At the PBEsol on r2SCAN+rVV10 geometries level, perovskite SrHfO3 with 1 In for Hf and 1 Nb for Hf in 8 formula units (lowest arrangement found, stress-free, space group P-1, pseudocubic axes a ≤ b ≤ c) (remark: not checked against measurements) shows an avg. O Born effective charge (BEC, aa component) of -2.72 e, an average Born effective charge of O along the b axis of -2.74 e and an average Born effective charge of O along the c axis of -2.71 e.